First-principles data

Q: What does DFT-r2SCAN give for diffusion of the interstitial N along the coincidence interface of C54 TiSi2(001) with Ta-terminated WC-type TaN(0001) (supercell of 7:19 surface unit cells, 4.2° in-plane rotation, -1.2% and -1.8% strain applied to TaN, indexed with a < b < c) (remark: this method missed its lab check; an idealized interface; the host has moments that may be an artifact; not relaxed in its magnetic state)?
A: The defect segregation energy, E_seg, from the TiSi₂ bulk to the boundary (negative for attraction) is -2.29 eV.